Computed values

| formula | system | theory | remark | result |
|---|---|---|---|---|
| decomposition of adsorbed HCOOH to adsorbed HCO and adsorbed OH on the Ru(0001) surface | - | optB88-vdW//rev-vdW-DF2 | the same calculation in rev-vdW-DF2 missed its lab check | transition-state energy relative to the adsorbed reactant 0.25 eV; TS energy vs. gas-phase reactant -0.61 eV |
| reaction MoHCp(CO)2* → MoHCp(CO)* + CO* on Mo(110) | - | RPBE//rev-vdW-DF2 | - | transition-state energy relative to the adsorbed reactant 0.41 eV |
| reaction Rh(cod)(Cp)* → Rh(cod)* + (Cp)* on Rh(111) precovered with 3.8 NH per nm² | 1.57 nm² cell, cod: 1,5-cyclooctadiene | r2SCAN+rVV10//rev-vdW-DF2 | the same calculation in rev-vdW-DF2 missed its lab check on clean surfaces' barriers; only an estimate, as no saddle converged; the slab's lower magnetic state isn't used | transition-state energy relative to the adsorbed reactant 0.74 eV |